Calculated properties

When YZrRe3Ir (space group P63mc) is calculated with DFT-r2SCAN, the mass per unit volume is 14.51 g/cm3, the cohesive energy E$_{c}$ is 7.07 eV atom⁻¹ and the N(E$_{F}$) is 0.579 per eV per atom.

When TiCoGa (space group P$\bar{6}$2m) is calculated with DFT-r2SCAN, the modulus of rigidity (G) is 76 GPa and the Young's modulus of elasticity is 196 GPa.

We ran DFT-r2SCAN on RbMgAlP$_{2}$ (space group P2$_{1}$/c) and found that its magnetic moment per atom is 0.00 Bohr magnetons per atom.

When In$_{2}$Al$_{4}$O$_{9}$ (space group P$\bar{3}$c1) is calculated with DFT-r2SCAN, the mass per unit volume is 5.42 g/cm3, the energy above the convex hull of competing phases is 79 meV per atom and the cohesive energy E$_{c}$ is 5.73 eV atom⁻¹.

When Ca4Al2As2Se3 (space group R-3m) is calculated with DFT-r2SCAN, the mean atomic volume is 24.8 Å³ per atom.

We ran r2SCAN+U+rVV10 on Mn(AsF6)2 (space group P21) and found that its sliding energy barrier is 0.77 meV Å⁻² and its barrier height for layer gliding (at the higher-barrier gap where there are two) is 0.77 meV Å⁻².

We ran DFT-r2SCAN on the Hf$_{3}$NiPt$_{2}$ (101) surface (space group Pnma) (non-spin-polarized) and found that its WF is 3.96 eV.

We ran r2SCAN+rVV10 on the Cu$_{2}$GaBTe$_{4}$ (100) surface (space group I$\bar{4}$) and found that its surface formation energy is 0.78 J/m².

We ran DFT-r2SCAN on Sr$_{3}$Pt$_{2}$ (space group R$\bar{3}$) and found that its B$_{0}$ is 38 GPa.

When the Ta$_{2}$ReGe (001) surface (space group P4/nmm) (slab: large) is calculated with DFT-r2SCAN, the r²SCAN adsorption energy of H is 0.05 eV.

When the Ba$_{8}$SnO$_{6}$ (001) surface (space group I4/mmm) is calculated with DFT-r2SCAN (remark: on the Ba2O side of (001), C next to Ba, H to O), the r2SCAN energy of CH$_{4}$ fragments coadsorbed on neighboring sites is 0.50 eV.

We ran r2SCAN+rVV10 on Mg$_{9}$Ni$_{4}$Cu$_{5}$Sb$_{9}$ (space group I$\bar{4}$m2) and found that its mean atomic volume is 18.8 Å³ per atom.

We ran DFT-r2SCAN on Pb$_{17}$PtZr$_{6}$Ti$_{12}$O$_{54}$ (space group Pm) and found that its mass per unit volume is 7.71 g/cm3 and its cohesive energy E$_{c}$ is 5.84 eV atom⁻¹.

We ran r2SCAN+rVV10 on BeAl$_{2}$SnAs$_{4}$ (space group I$\bar{4}$) and found that its magnetic moment per atom is 0.00 Bohr magnetons per atom.

When ZrNb$_{2}$O$_{7}$ (space group C2/c) is calculated with DFT-r2SCAN, the energy gain upon hole self-trapping is 0.56 eV and the depth of the hole polaron level is 1.71 eV.

We ran DFT-r2SCAN on La$_{3}$InB (space group Pm$\bar{3}$m) and found that its mean atomic volume is 30.6 Å³ per atom.